The reaction O-Mo(NMe2)3* → O-Mo(NMe2)(NMeCH2)* + HNMe2 (hydrogen transfer between ligands; following O-H* + Mo(NMe2)4 → O-Mo(NMe2)3* + HNMe2; the grafted Mo is bonded to one O of the surface) on α-cristobalite SiO2(101) with 4.9 single silanols per nm² (1.63 nm² cell) was studied in r²SCAN+rVV10 (remark: not checked against measurements), where its reaction energy ΔEr to the isolated products equals 1.36 eV, its reaction energy, final state = products on the surface before desorption equals 0.55 eV and its product desorption energy equals 0.81 eV.

Within DD-RSH-CAM, the point defect Ti(Hf) in ordered Hf₀.₅Zr₀.₅O₂ (#65) (remark: this charge state isn't settled) is found to have a nearest-neighbour distance dNN of Ti (neighbour: O), charge -1 of 2.05 angstrom, a magnitude of the Ti displacement from its lattice site for defect charge -1 of 0.00 angstrom, a nearest-neighbour distance dNN of Ti (neighbour: O), charge -2 of 2.17 angstrom, a magnitude of the Ti displacement from its lattice site for defect charge -2 of 0.00 angstrom, a nearest-neighbour distance dNN of Ti (neighbour: O), charge -4 of 2.09 angstrom and a magnitude of the Ti displacement from its lattice site for defect charge -4 of 0.00 angstrom.

Within r²SCAN+rVV10, the band of the bend of CH bonded to two C (mixed with the C-C stretch of CH bonded to two C; the highest in wavenumber of 8 such; 2 modes per cell) at the reacting site after the step aniline → NHPh* + H* (aniline dissociates at a bond to H) on bare Cu(111) (0.9 nm² cell) (remark: such values missed their lab check in r2SCAN+rVV10; the product may have lower forms) is found to have an intensity-weighted harmonic frequency ΣI_iω_i/ΣI_i of 1479 1/cm and a harmonic frequency with H replaced by D of 1357 1/cm.

The adsorbed product of the step MoO2Cl2 → MoO2Cl* + Cl* on pristine TiN (100) facet (coverage 0.86 per nm²) was studied in r²SCAN on r²SCAN+rVV10 geometries (remark: the product may have lower forms), where its WF after adsorption equals 4.28 eV.